When an O atom (bonded to 1 In, 1 Ga and 2 Zn; 3.02 Å from the defect) at an O vacancy (charge 0; the missing O was bonded to 1 In and 3 Zn; nearest metals In at 1.6 Å, Zn at 1.8 Å, Zn at 2.2 Å, Zn at 2.6 Å and In at 3.2 Å) in amorphous form of InGaZnO4 is calculated with r2SCAN (remark: such values missed their lab check; a learned potential made the glass; the sign means little, as η is near 1), the quadrupole coupling C_Q of ¹⁷O is 2.57 MHz and the field-gradient asymmetry η is 0.92.